compound & space group & method & ΔE$_{f}$ [eV per atom] \\
\hline
SnCdF$_{6}$ & R-3 & DFT (r2SCAN) & -2.6 \\
RuCs$_{4}$O$_{4}$ & C2/m & DFT (r2SCAN) & -1.4 \\